First-principles data

Task: estimate the PBE0 result for wurtzite beryllium selenide.
Answer: computed minimum vertical band gap 5.663 eV
In the lab, BeSe (zincblende, F-43m) shows a smallest direct gap of 5.5 eV (direct gap at zone centre).

Task: estimate the PBE+U result for Mn4Co3AgO12 [R-3].
Answer: atomic volume 10.1 Å³/atom